Calculated properties

formula  space group  system  method  remark  resistivity at 300 K [μΩ cm]
Hf3TiC2Ge2  P3m1  -  DFT (PBEsol)  -  22
Sc2IrAg  Fm-3m  on the lattice of Sc2IrCu  DFT (PBEsol)  -  11
Nb3Mo3RuIr  Pmm2  -  DFT (PBEsol)  doubtful  89
CuAl2Se4  I-42m  -  DFT (PBEsol)  -  46
MgY2S3  P-3m1  -  DFT (r2SCAN)  -  57
Ti3Mo3Au2  R32  -  DFT (PBEsol)  doubtful  155
TaMoPd2  Cmmm  -  DFT (r2SCAN)  -  18
HfNbC2  R-3m  +2% biaxial strain in the (11-20) plane  DFT (r2SCAN)  -  28